BaIr2As2 (I4/mmm, #139) was studied in r2SCAN (remark: without LO-TO splitting), where its top zone-centre optical mode equals 264 cm-1.

W2OF8 (C2/m, #12) ((001) plane strained biaxially by +2.4%) was studied in HSE06, where its computed E_g (direct) equals 1.195 eV.

Within HSE06, ordered Ga0.75Al0.25P0.5As0.5 (R3m, #160) ((11-20) plane strained biaxially by +2%) is found to have a computed E_g (direct) of 1.694 eV.

When CaPt3P (antiperovskite-based tetragonal, P4/nmm) is measured, the band gap is 0 eV (a metal, no gap). Within rev-vdW-DF2, CaPt3P (I4mm, #107) is found to have a computed band-gap energy of 0.0 eV.

TiTa2Nb2 (C2/m) was studied in PET-OMAD-S (machine-learned potential), where its formation energy per atom equals 0.0 eV per atom.

Within HSE06, ordered SrPb2Te2.5S0.5 (C2/m, #12) is found to have a mass per unit volume of 6.781 g cm⁻³, a mean distance to the closest neighbouring atom of 3.149 Å, a lattice parameter a of 7.932 Å, a b-axis length of 13.81 Å, a unit cell dimension c of 7.929 Å and an angle between the a and c axes of the conventional cell of 109.3 deg.

CrB-type VB (ε_[010] = -2.4%, uniaxial) was studied in MN12-L, where its density of states N(E) averaged over approximately E_F ± 0.2 eV equals 0.267 states/eV per atom and its average band velocity magnitude at E_F equals 4.018 10⁵ m/s.

Y2In3Al3 (Pmmm) was studied in r2SCAN, where its mass per unit volume equals 5.743 g cm⁻³, its mean distance to the closest neighbouring atom equals 3.086 Å, its lattice parameter a equals 4.396 Å, its b-axis length equals 4.440 Å, its unit cell dimension c equals 8.936 Å and its mean In-site bond distance (CN = 12) equals 3.149 Å.

Ti3Ta3C2N4 (P3m1, #156) was studied in PBEsol (remark: without LO-TO splitting), where its top zone-centre optical mode equals 677 cm-1.

Within r2SCAN+SOC, Ti5MoAl2C4 (P3m1, #156) is found to have a formation energy per atom of -0.8 eV per atom.

Within HISS, Sc3Ni2Ga (P4/mmm, #123) is found to have a computed band-gap energy of 0.0 eV.

Within rVV10, TiSTe (P-3m1) is found to have a lowest q = 0 optical phonon frequency ν_opt (minus sign if imaginary) of 32.09 cm-1.

Within LDA, ordered Mg0.5Zn1.5YSi2 (Fmmm, #69) (remark: doubtful: the cell and its end members may not have kept one structure) is found to have a Mg2YSi2–Zn2YSi2 mixing energy (P4/mmm endmembers as reference) of 2.970 meV atom⁻¹.

Within LDA, ordered Ga0.5Al0.5Te0.5S0.5 (P3m1, #156) is found to have a computed E_g (direct) of 0.829 eV.

As measured, unstrained HgSe (F-43m) has a band gap of 0.0 eV (zero-gap material). Within r2SCAN+rVV10, zincblende HgSe (ε_[111] = -1.5%, uniaxial) is found to have a computed band-gap energy of 0.0 eV.

Within LDA, ordered PbGe0.5Si3.5 (R3m, #160) is found to have a density of states N(E) averaged over approximately E_F ± 0.2 eV of 0.112 states/eV per atom.

Within HSE06, Cu3Ag (I4/mmm) is found to have a volume of 13 Å^3/atom.

ordered Sc0.5In0.5WN3 (Pm, #6) was studied in PBEsol, where its bulk modulus equals 110 GPa.

Within PBEsol, YPd2Al (P63/mmc, #194) (sheared by +1.12% between the [11-20] and [1-100] axes) is found to have a lowest q = 0 optical phonon frequency ν_opt (minus sign if imaginary) of 75.74 cm-1.

ordered In0.5Ga0.5N (R3m, #160) (at 8 gigapascals) was studied in r2SCAN, where its volume equals 13 Å^3/atom.

Within HSE06, AlB3N4 (P-4m2) (+2.4% biaxial strain in the (001) plane) is found to have a computed E_g (direct) of 4.622 eV.

ordered Ba0.5Sr0.5Zn2 (Imm2, #44) was studied in HISS, where its density of states N(E) averaged over approximately E_F ± 0.2 eV equals 0.469 states/eV per atom.

Within r2SCAN, rhombohedral BiAlO3 is found to have a lowest q = 0 optical phonon frequency ν_opt (minus sign if imaginary) of 76.37 cm-1, a lattice thermal conductivity (κ_xx + κ_yy + κ_zz)/3 at 300 K of 4.701 W/m-K, a lattice thermal conductivity perpendicular to the c axis at 300 K of 4.576 W/m-K, a c-axis lattice thermal conductivity at 300 K of 4.949 W/m-K and an average κ_L at 300 K (isotopically pure) of 4.702 W/m-K.

Within r2SCAN+SOC, Au3Pd2 (I4/mmm) (remark: doubtful: it includes the strain energy of another functional's geometry) is found to have a formation energy per atom of -0.1 eV per atom.